{"formula": "silanol-terminated SiO2 (α-cristobalite, (101) face) with 4.9 single ≡Si–OH sites per nm²", "case": "C atom (in C6H16MoN3; bonded to 3 H and N; one of 2 alike) of the adsorbed product of the step O-Mo(NtBu)2(NMe2)* → O-Mo(NtBu)(NMe2)(NH)* + Me2C=CH2 (earlier: Mo(NtBu)2(NMe2)2 binds at O-H and loses NMe2 as HNMe2), θ = 0.61 nm⁻²", "xc": "HSE06 ΔSCF on r²SCAN+rVV10 geometries", "remark": "its lab check passed, but had no case like this; the product may have lower forms", "core-level C 1s binding energy (from the vacuum level of the adsorbate-free surface, calibrated to one measured line) [eV]": 291.38}